## Sc<sub>4</sub>AsSe<sub>3</sub> in I4/mmm, No. 139
HSE results
lowest optical phonon at the zone centre (negative if imaginary): 88.56 cm⁻¹

## TiNi<sub>2</sub>Al<sub>5</sub> in I4/mmm, No. 139
GGA-PBEsol results
density of states within about 0.2 eV of the Fermi level: 0.305 states/eV per atom

## V<sub>3</sub>CuN in Pm-3m, No. 221, in the Co<sub>3</sub>CuN lattice
HSE results
bulk modulus: 337 GPa

## HfGeO<sub>4</sub> in Cmmm, No. 65
DD-RSH-CAM results
calculated smallest direct gap: 4.648 eV